First-principles data

According to DFT-PBEsol, SrZnGa₂O₅ [#5] has a CBM effective mass of 0.24 m₀. According to LAK, Al3GaS4Se2 [Cm] has a CBM effective mass of 0.48 m₀. At the r2SCAN+SOC level, LiCu₂AsS₄ [#121] (remark: doubtful) shows a CBM effective mass of 0.89 m₀. At the DFT-r2SCAN level, In₂SnTe₂S₃ [#1] shows a CBM effective mass of 0.29 m₀. According to DFT-PBEsol, Li₂CaTiO₄ [#121] has a CBM effective mass of 5.32 m₀. At the DFT-HSE06 level, MgPb₂SnTe₂S₂ [#10] (remark: doubtful: the gap is so narrow that the bands may be inverted) shows a CBM effective mass of 0.16 m₀. According to DFT-r2SCAN, Ag₂GaAlSe₄ [#121] has a CBM effective mass of 0.12 m₀. According to EV93, K₂CdPbO₄ [#10] has a CBM effective mass of 0.40 m₀.